Computed values

[r²SCAN] Y2IrZn (space group Amm2), 193Ir Mössbauer spectrum: quadrupole splitting ΔE_Q of Ir = 2.51 mm/s, electric field gradient V_zz at Ir = 16.2 ×10²¹ V/m², η_Q(Ir) = 0.15
[r²SCAN] Cu3Au2 (space group Immm), 197Au Mössbauer spectrum: quadrupole splitting ΔE_Q of Au = -1.12 mm/s, electric field gradient V_zz at Au = -9.38 ×10²¹ V/m², η_Q(Au) = 0.90
[r²SCAN] IrO8Sc2Y (space group Cmmm), 193Ir Mössbauer spectrum: quadrupole splitting ΔE_Q of Ir = -2.16 mm/s, electric field gradient V_zz at Ir = -14.0 ×10²¹ V/m², η_Q(Ir) = 0.07
[r²SCAN] AuIn2Mg2 (space group I4/mmm), 197Au Mössbauer spectrum: quadrupole splitting ΔE_Q of Au = 0.09 mm/s